First-principles data

reaction OH* → H* + O* on N-terminated ε-TaN(10-11) | harmonic transition-state theory on RPBE//rev-vdW-DF2 | log₁₀ of the forward rate constant k$_f$ (s⁻¹) at 200 °C 7.3 | log₁₀ of the forward rate constant k$_f$ (s⁻¹) at 300 °C 8.3 | log₁₀ of the forward rate constant k$_f$ (s⁻¹) at 400 °C 9.0 | log10 of the reverse rate coefficient in s⁻¹ per surface site at 300 °C, for unit coverages of the reacting species -1.8
rock-salt MgO, B-for-Mg substitution, charge -1, atom: B with 1 O at 1.36 Å, part of the defect | HSE06 ΔSCF on r2SCAN geometries (remark: such values missed their lab check, which had only other elements) | B 1s core-level binding energy shift relative to substitutional B on the Mg site in charge state +1 -3.79 eV